Compound; Symmetry; Theory; Position of the reflectivity dip [nm]; Reflectivity at the dip wavelength [%]
ZnZr2ScO; P4/mmm; DFT-r2SCAN; 580; 50
Sn3AuCa3Ge2; P-62m; DFT-r2SCAN; 700; 54
Cd2PbAs2; P-3m1; r2SCAN+rVV10; 610; 53
In2Ru3Nb2; R-3m; DFT-r2SCAN; 570; 49
AlWSi; I4mm; DFT-r2SCAN; 530; 33
BiBaAs; C2/m; r2SCAN+rVV10; 480; 35
La4AuIn3; P4/mmm; DFT-r2SCAN; 740; 57
LaAu2In2; P4/nmm; DFT-r2SCAN; 480; 42